Calculated properties

[r2SCAN] interstitial N near the interface of amorphous HfO2 on amorphous In3GaZn2O8, 0.6 Å into the amorphous In3GaZn2O8 from interface 2, bonded to 2 O at charge +3, bonded to 2 Hf + 1 In + 1 O at charge -1 (remark: one site in one model; one charge is only metastable; the glass itself may hold the carrier; includes a wider rearrangement of the stack; the same calculation in HSE06 missed its lab check): (0/-1) charge transition level above the a-In3GaZn2O8 VBM = 1.67 eV
[HISS] near-interface N_O in an a-Al2O3/a-In3GaZn2O8 stack, 0.1 Å into the amorphous In3GaZn2O8 from interface 1, at a site bonded to 1 Al + 1 Ga + 1 In (remark: one site in one model; a metastable level in HSE06; the glass itself may hold the carrier; the same calculation in HSE06 missed its lab check): (0/-1) charge transition level above the a-In3GaZn2O8 VBM = 2.32 eV